Simulation summary

According to r2SCAN+rVV10, amorphous lanthanum hafnium aluminum oxynitride (La0.47Hf0.3Al0.23O0.66N0.66) (remark: a learned potential made the glass) has a density of 6.708 g/cm³, a Young's modulus (Y) of 105 GPa, an average cation coordination of 5.40, an avg. bond length of 2.278 Å and a formation energy per atom of -2.54 eV atom⁻¹.

At the r2SCAN+rVV10 level, amorphous In–Sb–Te (6 at.% In, 20 at.% Sb and 74 at.% Te) (remark: a learned potential made the glass) shows a density of 5.857 g/cm³, a Young's modulus (Y) of 22.4 GPa, an average coordination number Z of 2.67, an avg. bond length of 2.890 Å and a formation energy per atom of -0.00942 eV atom⁻¹.

At the r2SCAN with HSE06's shift level, amorphous Al40Nb28Hf25Sc7 oxide (remark: a learned potential made the glass) shows a computed Tauc bandgap E_g of 4.57 eV and a refractive index (633 nm) of 1.969.

At the r2SCAN+rVV10 level, amorphous Al0.59Si0.24Hf0.17Ox (remark: a learned potential made the glass) shows a density of 4.226 g/cm³, a Young's modulus (Y) of 122 GPa, an average cation coordination of 4.69, an avg. bond length of 1.837 Å and a formation energy per atom of -3.21 eV atom⁻¹.

At the r2SCAN with HSE06's shift level, amorphous Al0.62Sr0.38Ox (remark: a learned potential made the glass) shows a computed Tauc bandgap E_g of 5.09 eV and a refractive index (633 nm) of 1.681.

At the r2SCAN with HSE06's shift level, amorphous Si0.36Na0.3B0.22Ba0.12Ox (remark: a learned potential made the glass) shows a computed Tauc bandgap E_g of 5.99 eV and a refractive index (633 nm) of 1.543.

According to r2SCAN with HSE06's shift, amorphous Ge–Sb–Se (31 at.% Ge, 7 at.% Sb and 62 at.% Se) (remark: a learned potential made the glass) has a refractive index (1550 nm) of 2.715.

According to r2SCAN with HSE06's shift, melt-quenched amorphous B21.5Si11.7La7.3O45.2N14.3 (remark: a learned potential made the glass) has a refractive index (633 nm) of 1.760.

According to r2SCAN meta-GGA, amorphous Si45Al37Y18 oxide (remark: a learned potential made the glass) has a zero-frequency dielectric constant of 7.16.

According to r2SCAN with HSE06's shift, amorphous Ge35As17Te48 (remark: a learned potential made the glass) has a refractive index (1550 nm) of 4.376.

According to r2SCAN+rVV10, amorphous Si0.54B0.46Ox (remark: a learned potential made the glass) has a density of 2.048 g/cm³, a Young's modulus (Y) of 40.7 GPa, an average cation coordination of 3.54, an avg. bond length of 1.522 Å and a formation energy per atom of -2.78 eV atom⁻¹.

According to r2SCAN with HSE06's shift, amorphous silicon-carbon-nitrogen (68 at.% Si, 17 at.% C and 15 at.% N, density 2.646 g/cm³) (remark: a learned potential made the glass; this method failed a lab check: refractive index) has a refractive index (633 nm) of 3.598.

At the r2SCAN meta-GGA level, amorphous Al0.6Hf0.28Sr0.12Ox (remark: a learned potential made the glass) shows a zero-frequency dielectric constant of 12.3.

At the r2SCAN meta-GGA level, Co–Nb–Si glass (68 at.% Co, 16 at.% Nb and 16 at.% Si) (remark: a learned potential made the glass) shows a density of 8.209 g/cm³, an average coordination number Z of 12.4, an avg. bond length of 2.580 Å and a formation energy per atom of -0.0984 eV atom⁻¹.

At the r2SCAN with HSE06's shift level, amorphous Ge–As–Te (32 at.% Ge, 25 at.% As and 43 at.% Te) (remark: a learned potential made the glass) shows a refractive index (1550 nm) of 4.368.

At the r2SCAN+rVV10 level, amorphous hafnium silicon oxide (Si/(Hf+Si) = 0.14) (remark: a learned potential made the glass) shows a density of 8.420 g/cm³, a Young's modulus (Y) of 134 GPa, an average cation coordination of 6.01, an avg. bond length of 2.059 Å and a formation energy per atom of -3.61 eV atom⁻¹.

At the r2SCAN with HSE06's shift level, amorphous Si62Na31Ca7 oxide (remark: a learned potential made the glass) shows a computed Tauc bandgap E_g of 5.79 eV and a refractive index (633 nm) of 1.507.

According to r2SCAN meta-GGA, amorphous Ti0.47Zn0.27Ta0.15Ge0.11Ox (remark: a learned potential made the glass) has a zero-frequency dielectric constant of 20.2.

At the r2SCAN+rVV10 level, amorphous SiPBaOx (Si:P:Ba = 85:9:6) (remark: a learned potential made the glass) shows a density of 2.404 g/cm³, a Young's modulus (Y) of 56.5 GPa, an average cation coordination of 4.13, an avg. bond length of 1.719 Å and a formation energy per atom of -2.94 eV atom⁻¹.

At the r2SCAN meta-GGA level, melt-quenched amorphous Si21.5Al12.5La5.1O43.8N17 (remark: a learned potential made the glass) shows a zero-frequency dielectric constant of 9.68.

According to r2SCAN meta-GGA, amorphous In44Sn27Ga23Si6 oxide (remark: a learned potential made the glass) has a zero-frequency dielectric constant of 14.4.

At the r2SCAN with HSE06's shift level, amorphous Al0.7Zr0.24Si0.06Ox (remark: a learned potential made the glass) shows a computed Tauc bandgap E_g of 5.51 eV and a refractive index (633 nm) of 1.799.

At the r2SCAN meta-GGA level, amorphous Zn0.51In0.39Si0.1Ox (remark: a learned potential made the glass) shows a zero-frequency dielectric constant of 12.8.

According to r2SCAN meta-GGA, amorphous Si62Mg38 oxynitride with 7% N (remark: a learned potential made the glass) has a formation energy per atom of -2.759 eV atom⁻¹.

According to r2SCAN+rVV10, amorphous Si0.6B0.23Y0.17Ox (remark: a learned potential made the glass) has a density of 2.717 g/cm³, a Young's modulus (Y) of 53.7 GPa, an average cation coordination of 4.09, an avg. bond length of 1.748 Å and a formation energy per atom of -3.00 eV atom⁻¹.

According to r2SCAN with HSE06's shift, amorphous LaZrHfOx (La:Zr:Hf = 80:13:7) (remark: a learned potential made the glass) has a computed Tauc bandgap E_g of 5.04 eV and a refractive index (633 nm) of 2.092.

At the r2SCAN meta-GGA level, amorphous Hf0.59Al0.24Sc0.17Ox (remark: a learned potential made the glass) shows a zero-frequency dielectric constant of 16.6.

According to r2SCAN meta-GGA, amorphous Ge25Ga22Te53 (remark: a learned potential made the glass) has a zero-frequency dielectric constant of 18.8.

At the r2SCAN meta-GGA level, amorphous Si76Zr24 oxide (remark: a learned potential made the glass) shows a zero-frequency dielectric constant of 6.12.

According to r2SCAN meta-GGA, amorphous silicon magnesium oxynitride (Si0.85Mg0.15O1.368N0.321) (remark: a learned potential made the glass) has a zero-frequency dielectric constant of 5.65.

According to r2SCAN+rVV10, amorphous Si0.53Al0.25P0.22Ox (remark: a learned potential made the glass) has a density of 2.351 g/cm³, a Young's modulus (Y) of 68.4 GPa, an average cation coordination of 4.05, an avg. bond length of 1.637 Å and a formation energy per atom of -2.87 eV atom⁻¹.

According to r2SCAN meta-GGA, amorphous Ge27Se39Te24S10 (remark: a learned potential made the glass) has a zero-frequency dielectric constant of 11.4.